cluster of 3 Al atoms on W(110), adsorption only, no surface reaction
functional: r²SCAN+rVV10
remark: this method missed its lab check
energy of the heaped or upright form less the flat-lying form: 2.10 eV

Ru 6-atom cluster on the bare (001) face of tetragonal W<sub>2</sub>N (β-Mo<sub>2</sub>N-type), adsorption only, no surface reaction
functional: DFT (PBEsol)
remark: the same calculation in r2SCAN+rVV10 missed its lab check; a larger cell may hold a lower, longer shape; rests on an intact structure that is metastable against reacting with the surface; the surface is metastable, as it has a lower form; the flat form isn't level
energy of the heaped or upright form less the flat-lying form: 0.13 eV

a 2-atom Mo cluster on monolayer MoS2, unreacted with the surface
functional: HSE06+D3(BJ)//r²SCAN+rVV10
remark: the same calculation in r2SCAN+rVV10 missed its lab check; rests on an intact structure that is metastable against reacting with the surface
energy of the heaped or upright form less the flat-lying form: 0.24 eV

a 6-atom Mn cluster on bare TiN(100), unreacted with the surface
functional: DFT (PBEsol)
remark: the same calculation in r2SCAN+rVV10 missed its lab check
energy of the heaped or upright form less the flat-lying form: -0.35 eV

a 5-atom Rh cluster on fluorinated α-Al2O3(0001), with 15.3 bridging F per nm², unreacted with the surface
functional: r²SCAN+rVV10
remark: this method missed its lab check; the flat form isn't level
energy of the heaped or upright form less the flat-lying form: -1.15 eV

Bi_3 on graphene, adsorption only, no surface reaction
functional: rev-vdW-DF2
remark: the same calculation in r2SCAN+rVV10 missed its lab check
energy of the heaped or upright form less the flat-lying form: 0.14 eV

In cluster (n = 3) deposited on α-cristobalite SiO<sub>2</sub>(101) with 4.9 Q³ (single) silanols per nm², adsorption only, no surface reaction
functional: rev-vdW-DF2
remark: the same calculation in r2SCAN+rVV10 missed its lab check; may include a change of the surface itself
energy of the heaped or upright form less the flat-lying form: 0.09 eV

W_4 cluster on β-Si<sub>3</sub>N<sub>4</sub>(10-10) with 4.5 NH<sub>2</sub> and 4.5 NH groups per nm², adsorption only, no surface reaction
functional: r²SCAN+rVV10
remark: this method missed its lab check; rests on an intact structure that is metastable against reacting with the surface; the flat form isn't level
energy of the heaped or upright form less the flat-lying form: -0.32 eV

cluster of 6 Rh atoms on Cu(100), adsorption only, no surface reaction
functional: r²SCAN+rVV10
remark: this method missed its lab check; the program warned about an electronic state
energy of the heaped or upright form less the flat-lying form: 1.22 eV

monolayer WSe<sub>2</sub> with an adsorbed Ni_2 cluster, adsorption only, no surface reaction
functional: HSE06+D3(BJ)//r²SCAN+rVV10
remark: the same calculation in r2SCAN+rVV10 missed its lab check; an atom lies within the surface; the flat form isn't level
energy of the heaped or upright form less the flat-lying form: 0.20 eV

supported Ag_4 cluster on 1L HfS<sub>2</sub> (1T polytype), adsorption only, no surface reaction
functional: rev-vdW-DF2
remark: the same calculation in r2SCAN+rVV10 missed its lab check
energy of the heaped or upright form less the flat-lying form: -0.40 eV

Bi_4 supported on single-layer h-BN, adsorption only, no surface reaction
functional: r²SCAN+rVV10
remark: this method missed its lab check
energy of the heaped or upright form less the flat-lying form: -1.51 eV

cluster of 6 Pd atoms on Ta(110), adsorption only, no surface reaction
functional: RPBE
remark: the same calculation in r2SCAN+rVV10 missed its lab check
energy of the heaped or upright form less the flat-lying form: 2.06 eV

Co_6 cluster on Ru(0001) with a 1/4 ML (2×2) O overlayer in hcp hollow sites, adsorption only, no surface reaction
functional: r²SCAN+rVV10
remark: this method missed its lab check; a much lower form may have been missed; a larger cell may hold a lower, longer shape; rests on an intact structure that is metastable against reacting with the surface; the slab's magnetism may be an artefact
energy of the heaped or upright form less the flat-lying form: 0.25 eV

Rh5 cluster adsorbed on the clean (-111) surface of monoclinic HfO<sub>2</sub>, adsorption only, no surface reaction
functional: r²SCAN+rVV10
remark: this method missed its lab check
energy of the heaped or upright form less the flat-lying form: -1.12 eV

a 3-atom Ag cluster on Ir(111), unreacted with the surface
functional: DFT (PBEsol)
remark: the same calculation in r2SCAN+rVV10 missed its lab check
energy of the heaped or upright form less the flat-lying form: 1.20 eV